{"formula": "8H-silicon carbide", "sg": "#186", "xc": "MACE-MPA-0 (machine-learned potential)", "minimum optical phonon frequency ω_min at the Γ point (imaginary modes negative) [cm^-1]": 104.0}
{"formula": "BNbO4", "sg": "F-43m", "case": "+2% biaxial strain in the (001) plane, other dimensions held", "xc": "r2SCAN meta-GGA", "minimum optical phonon frequency ω_min at the Γ point (imaginary modes negative) [cm^-1]": 117.0, "⟨ε∞⟩": 2.706, "long-wavelength index of refraction (isotropic average)": 1.645, "birefringence Δn (ne − no)": -0.014}
{"formula": "Ce2Ru2Zn", "sg": "#71", "case": "in the La2Ru2Zn lattice", "xc": "DFT (PBEsol)", "minimum optical phonon frequency ω_min at the Γ point (imaginary modes negative) [cm^-1]": -49.77}
{"formula": "MnCo2AuN", "sg": "#123", "xc": "DFT (PBEsol)", "minimum optical phonon frequency ω_min at the Γ point (imaginary modes negative) [cm^-1]": 138.5}
{"formula": "Ca2RhPt3", "sg": "#166", "case": "shear strain of +6.75% between the [1-100] and [0001] directions", "xc": "HSE06 hybrid DFT", "minimum optical phonon frequency ω_min at the Γ point (imaginary modes negative) [cm^-1]": 71.34}
{"formula": "MgZr2Rh", "sg": "#99", "case": "at 1.5 GPa", "xc": "MACE-MPA-0 (machine-learned potential)", "minimum optical phonon frequency ω_min at the Γ point (imaginary modes negative) [cm^-1]": 112.1}
{"formula": "InGaPSb", "sg": "#25", "case": "+3% strain along [100], no Poisson relaxation", "xc": "r2SCAN meta-GGA", "minimum optical phonon frequency ω_min at the Γ point (imaginary modes negative) [cm^-1]": 36.64}
{"formula": "MgRh3In2", "sg": "P-3m1", "xc": "MACE-MPA-0 (machine-learned potential)", "minimum optical phonon frequency ω_min at the Γ point (imaginary modes negative) [cm^-1]": 108.6}
{"formula": "Mg4ZnO5", "sg": "Immm", "xc": "rigid-ion Morse (force field)", "minimum optical phonon frequency ω_min at the Γ point (imaginary modes negative) [cm^-1]": 158.7}
{"formula": "B4N2PAs", "sg": "R3m", "xc": "r2SCAN meta-GGA", "minimum optical phonon frequency ω_min at the Γ point (imaginary modes negative) [cm^-1]": 161.4}
{"formula": "tolovkite (IrSbS)", "xc": "r2SCAN meta-GGA", "minimum optical phonon frequency ω_min at the Γ point (imaginary modes negative) [cm^-1]": 109.6, "⟨ε∞⟩": 14.54, "long-wavelength index of refraction (isotropic average)": 3.814, "birefringence Δn (ne − no)": 0.000}
{"formula": "TaW2MoP4", "sg": "#38", "xc": "DFT (PBEsol)", "minimum optical phonon frequency ω_min at the Γ point (imaginary modes negative) [cm^-1]": 99.30, "dimensionless electron–phonon coupling λel-ph": 0.301, "electron MFP at room temperature [nm]": 8.210}
{"formula": "Cu6S2Se", "sg": "#139", "xc": "r2SCAN meta-GGA", "minimum optical phonon frequency ω_min at the Γ point (imaginary modes negative) [cm^-1]": -27.48}
{"formula": "ZrSn2S6", "sg": "#148", "xc": "HSE06+D3(BJ)", "minimum optical phonon frequency ω_min at the Γ point (imaginary modes negative) [cm^-1]": 10.96}
{"formula": "Na2AcYS4", "sg": "#10", "case": "at 1.5 GPa", "xc": "DFT (PBEsol)", "minimum optical phonon frequency ω_min at the Γ point (imaginary modes negative) [cm^-1]": 59.85}
{"formula": "In4Sn2TeS", "sg": "I-4", "xc": "r2SCAN meta-GGA", "minimum optical phonon frequency ω_min at the Γ point (imaginary modes negative) [cm^-1]": 39.08}
{"formula": "MgSc2Se4 (magnesium scandium selenide)", "sg": "#166", "xc": "HSE06+D3", "minimum optical phonon frequency ω_min at the Γ point (imaginary modes negative) [cm^-1]": 21.12}
{"formula": "NiAs-type PtSn", "sg": "P63/mmc", "case": "+1.5% biaxial strain in the (0001) plane, other dimensions held", "xc": "HISS", "minimum optical phonon frequency ω_min at the Γ point (imaginary modes negative) [cm^-1]": 71.78}
{"formula": "low-pressure magnesium boron nitride", "case": "(0001) in-plane biaxial strain of +0.75%", "xc": "DFT (PBEsol)", "minimum optical phonon frequency ω_min at the Γ point (imaginary modes negative) [cm^-1]": 48.57}
{"formula": "NbNiAl", "sg": "#216", "xc": "MACE-MPA-0 (machine-learned potential)", "minimum optical phonon frequency ω_min at the Γ point (imaginary modes negative) [cm^-1]": 189.8}
{"formula": "Ba3Lu2Se6", "sg": "#139", "xc": "r2SCAN+D3(BJ)-ATM", "minimum optical phonon frequency ω_min at the Γ point (imaginary modes negative) [cm^-1]": 27.79, "⟨ε∞⟩": 5.377, "long-wavelength index of refraction (isotropic average)": 2.319}
{"formula": "Ti2MoC", "sg": "#12", "xc": "HISS", "minimum optical phonon frequency ω_min at the Γ point (imaginary modes negative) [cm^-1]": 142.5}
{"formula": "monoclinic Ga2S3", "sg": "Cc", "case": "+1.2% biaxial strain in the (001) plane", "xc": "DFT (PBEsol)", "minimum optical phonon frequency ω_min at the Γ point (imaginary modes negative) [cm^-1]": 68.25, "⟨ε∞⟩": 6.176, "long-wavelength index of refraction (isotropic average)": 2.485, "expt.": "unstrained Ga2S3 (γ, F-43m): electronic permittivity = 5.8 (298 K, infrared reflectivity)"}
{"formula": "NbRh", "sg": "#10", "xc": "r2SCAN meta-GGA", "minimum optical phonon frequency ω_min at the Γ point (imaginary modes negative) [cm^-1]": 73.23}